Simulation summary

* Cs3KCu3Ag intermetallic (space group Pmm2): GGA-PBEsol calculated VBM–CBM gap 0.00 eV
* CaRh3GaGe (space group P-6m2): WC calculated VBM–CBM gap 0.00 eV